Ge2Sb2Te5 [R-3m], start: HSE06 by G₀W₀@HSE06 with spin-orbit coupling → G0W0 class margin 0.58 eV, E_inv (G0W0, negative for inverted bands) -0.58 eV, lasting inversion energy E_inv at the G_0W_0 level -0.58 eV
cubic HgGa6GeAs8 [F-43m, #216], start: HSE06 by G₀W₀@HSE06 with spin-orbit coupling → G0W0 class margin 0.44 eV, E_inv (G0W0, negative for inverted bands) -0.57 eV, lasting inversion energy E_inv at the G_0W_0 level -0.44 eV
rhombohedral BaIn2Ge2As2 [R-3m, #166], start: HSE06 by G₀W₀@HSE06 with spin-orbit coupling → G0W0 class margin 0.53 eV, E_inv (G0W0, negative for inverted bands) -0.53 eV, lasting inversion energy E_inv at the G_0W_0 level -0.53 eV
tetragonal AuAs3 [I-42d, #122], start: HSE06 by G₀W₀@HSE06 with spin-orbit coupling → G0W0 class margin 0.36 eV, E_inv (G0W0, negative for inverted bands) -1.74 eV, lasting inversion energy E_inv at the G_0W_0 level -0.36 eV
cubic Pb3YBiSe3 [Pm-3m, #221], start: HSE06 by G₀W₀@HSE06 with spin-orbit coupling → G0W0 class margin 0.83 eV
trigonal LiZnIn3Bi4 [P3m1, #156] by G₀W₀@HSE06 with spin-orbit coupling → G0W0 class margin 0.08 eV
monoclinic NaSrCd2GeBi [P21/m, #11], start: HSE06 by G₀W₀@HSE06 with spin-orbit coupling → G0W0 class margin 0.50 eV, E_inv (G0W0, negative for inverted bands) -0.50 eV, lasting inversion energy E_inv at the G_0W_0 level -0.50 eV
rhombohedral InSnTe [R-3m, #166], start: HSE06 by G₀W₀@HSE06 with spin-orbit coupling → G0W0 class margin 0.19 eV, E_inv (G0W0, negative for inverted bands) 0.19 eV, lasting inversion energy E_inv at the G_0W_0 level 0.19 eV
InGaGeTe [Pmma], start: HSE06 by G₀W₀@HSE06 with spin-orbit coupling → G0W0 class margin 0.53 eV, E_inv (G0W0, negative for inverted bands) -0.53 eV, lasting inversion energy E_inv at the G_0W_0 level -0.53 eV
tetragonal CdAu2SiTe4 [I-42m, #121], start: HSE06 by G₀W₀@HSE06 with spin-orbit coupling → G0W0 class margin 0.37 eV, E_inv (G0W0, negative for inverted bands) 0.37 eV
SbAs [Pmna], start: HSE06 by G₀W₀@HSE06 with spin-orbit coupling → G0W0 class margin 0.87 eV, E_inv (G0W0, negative for inverted bands) -0.87 eV, lasting inversion energy E_inv at the G_0W_0 level -0.87 eV
monoclinic Bi2PoTe2 [C2/m, #12], start: HSE06 by G₀W₀@HSE06 with spin-orbit coupling → G0W0 class margin 0.53 eV, E_inv (G0W0, negative for inverted bands) -0.94 eV, lasting inversion energy E_inv at the G_0W_0 level -0.53 eV
rhombohedral ZnSnSb2 [R3m, #160], start: HSE06 by G₀W₀@HSE06 with spin-orbit coupling → G0W0 class margin 0.25 eV
hexagonal SrCaAu2As2 [P63/mmc, #194] by G₀W₀@HSE06 with spin-orbit coupling → G0W0 class margin 0.02 eV
hexagonal CdPo [P63mc, #186], start: HSE06 by G₀W₀@HSE06 with spin-orbit coupling → G0W0 class margin 0.03 eV, E_inv (G0W0, negative for inverted bands) -0.60 eV
Li2BaSn [Pmmn], start: HSE06 by G₀W₀@HSE06 with spin-orbit coupling → G0W0 class margin 0.74 eV, E_inv (G0W0, negative for inverted bands) 0.74 eV, lasting inversion energy E_inv at the G_0W_0 level 0.74 eV
rhombohedral Sn3Sb2Te6 [R-3m, #166], start: HSE06 by G₀W₀@HSE06 with spin-orbit coupling → G0W0 class margin 0.21 eV, E_inv (G0W0, negative for inverted bands) 0.21 eV
rhombohedral BiSnTe3 [R-3, #148], start: r²SCAN by G0W0's levels and their symmetry (from r²SCAN, with HSE06's spin-orbit coupling) → G0W0 class margin 0.09 eV, E_inv (G0W0, negative for inverted bands) 0.09 eV
rhombohedral ZnSb [R-3m, #166], start: HSE06 by G₀W₀@HSE06 with spin-orbit coupling → G0W0 class margin 0.62 eV, E_inv (G0W0, negative for inverted bands) -1.64 eV, lasting inversion energy E_inv at the G_0W_0 level -0.62 eV
monoclinic SrGa2BiAs [C2/m, #12], start: HSE06 by G₀W₀@HSE06 with spin-orbit coupling → G0W0 class margin 0.45 eV, E_inv (G0W0, negative for inverted bands) -0.45 eV, lasting inversion energy E_inv at the G_0W_0 level -0.45 eV
NaZnBi [Pnma], start: HSE06 by G₀W₀@HSE06 with spin-orbit coupling → G0W0 class margin 0.58 eV, E_inv (G0W0, negative for inverted bands) -0.58 eV, lasting inversion energy E_inv at the G_0W_0 level -0.58 eV
orthorhombic NaSrAuHgAs2 [Pmma, #51], start: HSE06 by G₀W₀@HSE06 with spin-orbit coupling → G0W0 class margin 0.52 eV, E_inv (G0W0, negative for inverted bands) -0.52 eV, lasting inversion energy E_inv at the G_0W_0 level -0.52 eV
orthorhombic ScNiAs [Pnma, #62], start: r²SCAN by G0W0's levels and their symmetry (from r²SCAN, with HSE06's spin-orbit coupling) → G0W0 class margin 0.90 eV, E_inv (G0W0, negative for inverted bands) -1.30 eV
orthorhombic ZrAsSe [Immm, #71], start: HSE06 by G₀W₀@HSE06 with spin-orbit coupling → G0W0 class margin 0.48 eV, E_inv (G0W0, negative for inverted bands) -0.48 eV, lasting inversion energy E_inv at the G_0W_0 level -0.48 eV
tetragonal CaPb2Cd5O8 [I4/mmm, #139], start: HSE06 by G₀W₀@HSE06 with spin-orbit coupling → G0W0 class margin 1.73 eV, E_inv (G0W0, negative for inverted bands) -1.81 eV, lasting inversion energy E_inv at the G_0W_0 level -1.73 eV
tetragonal Sr2CaPbO [P4/mmm, #123], start: HSE06 by G₀W₀@HSE06 with spin-orbit coupling → G0W0 class margin 0.33 eV, E_inv (G0W0, negative for inverted bands) -0.33 eV, lasting inversion energy E_inv at the G_0W_0 level -0.33 eV
Sr4Ca2PbSnO2 [P4/mmm], start: HSE06 by G₀W₀@HSE06 with spin-orbit coupling → G0W0 class margin 0.23 eV, E_inv (G0W0, negative for inverted bands) -0.23 eV, lasting inversion energy E_inv at the G_0W_0 level -0.23 eV
HgSnAs2 [I-42d], start: HSE06 by G₀W₀@HSE06 with spin-orbit coupling → G0W0 class margin 0.12 eV, E_inv (G0W0, negative for inverted bands) -0.84 eV, lasting inversion energy E_inv at the G_0W_0 level -0.12 eV